{"formula": "Ge-H cleavage, Ge(GeH3)3-H cluster for Ge, HF2⁻ with NH4⁺, aqueous", "case": "direct reaction with 1 M pre-associated etchant without forming an adduct, 3 extra explicit solvent waters", "xc": "ωB97M-V/SMD//B3LYP-D4", "remark": "this method missed its lab check", "ΔG_RC relative to isolated reactants (T = 25 °C) [kJ mol⁻¹]": 17.8, "ΔG‡ vs. separated reactants (Ge–F formation, Ge–H cleavage, H transfer, 25 °C) [kJ mol⁻¹]": 132.8, "ΔG_PC relative to isolated reactants (T = 25 °C) [kJ mol⁻¹]": 16.6}
{"formula": "Si-N bond breaking by aqueous NH4⁺/HF2⁻ etchant in the Si nitride model cluster Si(NHSiH3)(OH)2-NHSiH3", "case": "associative route in 1 M pre-associated etchant with 3 extra explicit solvent waters", "xc": "ωB97M-V/C-PCM//B3LYP-D4", "remark": "this method missed its lab check", "ΔG_RC relative to isolated reactants (T = 25 °C) [kJ mol⁻¹]": 18.0, "ΔG‡(TS1) vs. separated reactants (Si–F formation, 25 °C) [kJ mol⁻¹]": 56.2, "free energy of intermediate 1 (adduct) at 25 °C with respect to the separated reactants [kJ mol⁻¹]": 36.9, "G_rel of the 2nd TS (H transfer, 25 °C, reference: reactants at infinite separation) [kJ mol⁻¹]": 56.3, "ΔG(IM2) relative to isolated reactants (adduct, T = 25 °C) [kJ mol⁻¹]": 6.0, "free energy of the third transition state (Si-N bond breaking) with respect to the isolated reactants at 25 °C [kJ mol⁻¹]": 10.0}
{"formula": "Si(OH)3-OSi(CH3)3 (cluster model of a silylated oxide or low-k film) undergoing Si-O bond cleavage by H3PO4 in water", "case": "3 added explicit waters, c(etchant) = 1 mol/L, along the associative path", "xc": "LC-ωPBE-D3(BJ)/SMD//B3LYP-D4", "remark": "this method missed its lab check", "ΔG_RC relative to isolated reactants (T = 25 °C) [kJ mol⁻¹]": 17.1, "free energy of intermediate 1 (adduct) at 25 °C with respect to the separated reactants [kJ mol⁻¹]": 62.3, "G_rel of the 2nd TS (H transfer, 25 °C, reference: reactants at infinite separation) [kJ mol⁻¹]": 67.3, "ΔG(IM2) relative to isolated reactants (adduct, T = 25 °C) [kJ mol⁻¹]": 52.8, "Gibbs energy ΔG of transition state 3 (hydrogen transfer step) with respect to infinitely separated reactants at 25 °C [kJ mol⁻¹]": 72.5, "relative free energy ΔG of the adduct INT3 at 25 °C with the separated reactants as reference [kJ mol⁻¹]": 73.0}
{"formula": "Si–N bond cleavage by HF together with H3O⁺ in the silicon nitride cluster model Si(NH2)3-NHSiF3 in aqueous solution", "case": "associative route in 1 M pre-associated etchant with 3 extra explicit solvent waters", "xc": "ωB97M-V/C-PCM//B3LYP-D4", "remark": "this method missed its lab check", "ΔG_RC relative to isolated reactants (T = 25 °C) [kJ mol⁻¹]": -37.5, "free energy of intermediate 1 (adduct) at 25 °C with respect to the separated reactants [kJ mol⁻¹]": -62.2, "ΔG(IM2) relative to isolated reactants (adduct, T = 25 °C) [kJ mol⁻¹]": -119.4, "Gibbs free energy of TS3 (Si-O bond formation) relative to the separated reactants at 25 °C [kJ mol⁻¹]": -92.4, "relative free energy ΔG of the adduct INT3 at 25 °C with the separated reactants as reference [kJ mol⁻¹]": -100.0, "fourth transition-state free energy with respect to infinitely separated reactants (4 hydrogen transfers, 25 °C) [kJ mol⁻¹]": -86.2}
{"formula": "hydrolytic cleavage of the silicon–oxygen bond of the SiO2 model compound Si(OSiH3)(OH)2-OH facilitated by aqueous H3PO4", "case": "3 added explicit waters, c(etchant) = 1 mol/L, along the associative path", "xc": "ωB97M-V/SMD//B3LYP-D4", "remark": "this method missed its lab check", "ΔG_RC relative to isolated reactants (T = 25 °C) [kJ mol⁻¹]": 18.9, "Gibbs free energy of the intermediate (adduct) relative to the separated reactants at 25 °C [kJ mol⁻¹]": 80.1, "ΔG_PC relative to isolated reactants (T = 25 °C) [kJ mol⁻¹]": 22.0}
{"formula": "the aqueous cleavage of the Ge-O bond of Ge(OH)3-OSiH3 (a cluster model of SiGe's oxide) by oxalic acid", "case": "3 further explicit waters, etchant at 1 mol/L, associative path", "xc": "ωB97M-V/SMD//B3LYP-D4", "remark": "this method missed its lab check", "ΔG_RC relative to isolated reactants (T = 25 °C) [kJ mol⁻¹]": 28.5, "ΔG‡(TS1) vs. separated reactants (Ge–O formation, 25 °C) [kJ mol⁻¹]": 45.6, "free energy of intermediate 1 (adduct) at 25 °C with respect to the separated reactants [kJ mol⁻¹]": 41.2, "G_rel of the 2nd TS (H transfer, 25 °C, reference: reactants at infinite separation) [kJ mol⁻¹]": 41.7, "ΔG(IM2) relative to isolated reactants (adduct, T = 25 °C) [kJ mol⁻¹]": 15.1, "Gibbs free energy at 25 °C of the 3rd activated complex (Ge-O bond making plus 3 hydrogen transfers) minus that of the isolated reactants [kJ mol⁻¹]": 50.3}
{"formula": "oxidation of the In–As bond in the InAs cluster model In(OH)2(H2O)-AsH2 by H2O2 in aqueous solution", "case": "2 more waters included explicitly, 1 mol dm⁻³ etchant, oxidation proceeds stepwise", "xc": "LC-ωPBE-D3(BJ)/SMD//B3LYP-D4", "remark": "this method missed its lab check; includes the metal's uptake of water; the metal may hold too few waters", "ΔG_RC relative to isolated reactants (T = 25 °C) [kJ mol⁻¹]": -10.2, "Gibbs free energy difference ΔG at 25 °C of transition state 1 (In-O formation accompanied by H transfer) with respect to the sum of the isolated reactants [kJ mol⁻¹]": 32.3, "relative free energy of the pre-cleavage intermediate carrying a new non-aqua ligand on the metal (25 °C, sum of isolated reactants set to zero) [kJ mol⁻¹]": -2.7, "TS2 free energy at 25 °C referenced to infinitely separated reactants (As-O bond making, In-As and O-O bond breaking, H transfer) [kJ mol⁻¹]": 143.3, "ΔG_PC relative to isolated reactants (T = 25 °C) [kJ mol⁻¹]": -276.7}
{"formula": "the aqueous cleavage of the Si-O bond of SiF3-OH by H2PO4⁻", "case": "3 further explicit waters, etchant at 1 mol/L, associative path", "xc": "ωB97M-V/C-PCM//B3LYP-D4", "remark": "this method missed its lab check", "ΔG_RC relative to isolated reactants (T = 25 °C) [kJ mol⁻¹]": -2.5, "ΔG‡(TS1) vs. separated reactants (Si–O formation, 25 °C) [kJ mol⁻¹]": 5.5, "free energy of intermediate 1 (adduct) at 25 °C with respect to the separated reactants [kJ mol⁻¹]": -23.5, "ΔG(IM2) relative to isolated reactants (adduct, T = 25 °C) [kJ mol⁻¹]": 5.0, "free energy of the third transition state (Si-O bond breaking) with respect to the isolated reactants at 25 °C [kJ mol⁻¹]": 19.2, "ΔG_PC relative to isolated reactants (T = 25 °C) [kJ mol⁻¹]": 13.6}
{"formula": "Si-N cleavage reaction in the SiN_x wet etch by aqueous HF (model cluster Si(NH2)3-NH2)", "case": "etchant at 1 mol/L, no additional explicit waters, associative path", "xc": "ωB97M-V/SMD//B3LYP-D4", "remark": "this method missed its lab check", "ΔG_RC relative to isolated reactants (T = 25 °C) [kJ mol⁻¹]": -19.6, "Gibbs free energy difference ΔG at 25 °C of transition state 1 (Si-F formation accompanied by H transfer) with respect to the sum of the isolated reactants [kJ mol⁻¹]": 12.6, "Gibbs free energy of the intermediate (adduct) relative to the separated reactants at 25 °C [kJ mol⁻¹]": -65.9, "Gibbs energy at 25 °C of the second transition state, where the silicon–nitrogen bond breaks, referenced to infinitely separated reactants [kJ mol⁻¹]": -54.4, "ΔG_PC relative to isolated reactants (T = 25 °C) [kJ mol⁻¹]": -76.8}
{"formula": "wet-etch reaction in which aqueous NH2O⁻ breaks the Si-Si bond of silicon modeled as a SiH2F-SiH3 cluster", "case": "3 added explicit waters, c(etchant) = 1 mol/L, along the associative path", "xc": "LC-ωPBE-D3(BJ)/SMD//B3LYP-D4", "remark": "this method missed its lab check", "ΔG_RC relative to isolated reactants (T = 25 °C) [kJ mol⁻¹]": 24.2, "free energy of intermediate 1 (adduct) at 25 °C with respect to the separated reactants [kJ mol⁻¹]": -24.0, "Gibbs free energy of TS2 (Si–O bond formation) relative to the separated reactants at 25 °C [kJ mol⁻¹]": 17.6, "ΔG(IM2) relative to isolated reactants (adduct, T = 25 °C) [kJ mol⁻¹]": 8.1, "ΔG_TS3 relative to the separated reactants, Si-Si cleavage, 25 °C [kJ mol⁻¹]": 27.0, "ΔG(isolated reactants → IM3) at 25 °C (bond broken and new group on the center in IM3) [kJ mol⁻¹]": -11.6}
{"formula": "the aqueous cleavage of the Si-F bond of Si(OH)3-F by OH⁻", "case": "4 further explicit waters, etchant at 1 mol/L, associative path", "xc": "DLPNO-CCSD(T)/CBS//B3LYP-D4 plus ωB97M-V/SMD solvation", "remark": "this method missed its lab check", "ΔG_RC relative to isolated reactants (T = 25 °C) [kJ mol⁻¹]": -22.0, "ΔG‡(TS1) relative to separated reactants (Si–O formation + 2 H transfers, 25 °C) [kJ mol⁻¹]": 26.5, "Gibbs free energy of the intermediate (adduct) relative to the separated reactants at 25 °C [kJ mol⁻¹]": -20.7, "Gibbs energy at 25 °C of the second transition state, where the silicon–fluorine bond breaks, referenced to infinitely separated reactants [kJ mol⁻¹]": -4.5, "ΔG_PC relative to isolated reactants (T = 25 °C) [kJ mol⁻¹]": -34.0}
{"formula": "the aqueous oxidation of the Ge-Ge bond of GeH2(GeH3)-GeH3 (a cluster model of germanium) by HO2⁻", "case": "4 further explicit waters, etchant at 1 mol/L, one-step oxidation", "xc": "LC-ωPBE-D3(BJ)/SMD//B3LYP-D4", "remark": "this method missed its lab check", "ΔG_RC relative to isolated reactants (T = 25 °C) [kJ mol⁻¹]": 15.0, "relative Gibbs energy of the TS referenced to separated reactants (2 Ge-O bonds formed, Ge-Ge bond broken, O-O bond broken, H transferred, 25 °C) [kJ mol⁻¹]": 151.6, "ΔG_PC relative to isolated reactants (T = 25 °C) [kJ mol⁻¹]": -323.0}